DFT results

In$_{2}$CO (P3m1, trigonal) by DFT (PBE) => density of states N(E) averaged over approximately E$_{F}$ ± 0.2 eV 0.202 states/eV per atom, mean carrier speed at the Fermi energy 3.949 10⁵ m/s
Fe2Co2PdNi (Cm) by DFT-LDA (remark: doubtful) => density of states N(E) averaged over approximately E$_{F}$ ± 0.2 eV 0.927 states/eV per atom, spin polarization around the Fermi energy -63.21 %
VO$_{2}$ (vanadium dioxide) (Fm$\bar{3}$m, cubic), under 6 GPa pressure by WC => density of states N(E) averaged over approximately E$_{F}$ ± 0.2 eV 0.638 states/eV per atom, mean carrier speed at the Fermi energy 1.489 10⁵ m/s, spin polarization around the Fermi energy 100 %, maximum atom-resolved spin moment 1.078 μB
FeB-type YPt (Pnma, orthorhombic) by r2SCAN meta-GGA => density of states N(E) averaged over approximately E$_{F}$ ± 0.2 eV 0.575 states/eV per atom
WMoN2 (P-3m1), +0.8% biaxial strain in the (10-10) plane by WC => density of states N(E) averaged over approximately E$_{F}$ ± 0.2 eV 0.450 states/eV per atom, mean carrier speed at the Fermi energy 7.290 10⁵ m/s, E$_{strained}$ − E$_{unstrained}$ 3.275 meV per atom, mean biaxial stress (tension positive) 6.430 GPa
ordered CdS$_{0.75}$Se$_{0.25}$ (C2/m, monoclinic), (001)-plane biaxial strain: -1% by PBE+D3 => density of states N(E) averaged over approximately E$_{F}$ ± 0.2 eV 0.062 states/eV per atom
MnNbP$_{2}$ (P$\bar{3}$m1, trigonal) by DFT (PBEsol) => density of states N(E) averaged over approximately E$_{F}$ ± 0.2 eV 0.578 states/eV per atom, mean carrier speed at the Fermi energy 3.026 10⁵ m/s, spin polarization around the Fermi energy -10.75 %, maximum atom-resolved spin moment 1.977 μB
V$_{2}$CoNiSi$_{2}$ (R3m, rhombohedral) by SCAN => density of states N(E) averaged over approximately E$_{F}$ ± 0.2 eV 0.727 states/eV per atom, spin polarization around the Fermi energy 90.64 %, maximum atom-resolved spin moment 0.906 μB
delta′-niobium nitride, under biaxial strain of +1.6% in the (0001) plane, other dimensions fixed by DFT (PBE) => density of states N(E) averaged over approximately E$_{F}$ ± 0.2 eV 0.222 states/eV per atom, mean carrier speed at the Fermi energy 4.491 10⁵ m/s, E$_{strained}$ − E$_{unstrained}$ 12.74 meV per atom, mean biaxial stress (tension positive) 11.69 GPa
CaZrAs$_{2}$ (R$\bar{3}$m, rhombohedral) by DFT (PBE) => density of states N(E) averaged over approximately E$_{F}$ ± 0.2 eV 0.169 states/eV per atom, mean carrier speed at the Fermi energy 5.824 10⁵ m/s
ordered Ba$_{0.5}$Sr$_{0.5}$RuO$_{3}$ (Imm2, orthorhombic), (001)-plane biaxial strain: -2% by DFT-LDA (remark: doubtful) => density of states N(E) averaged over approximately E$_{F}$ ± 0.2 eV 0.841 states/eV per atom, E$_{strained}$ − E$_{unstrained}$ 9.358 meV per atom
W$_{3}$GeSi$_{5}$ (Fmm2, orthorhombic), uniaxial strain ε = -1% along [001] by PBE+SOC (remark: doubtful) => density of states N(E) averaged over approximately E$_{F}$ ± 0.2 eV 0.085 states/eV per atom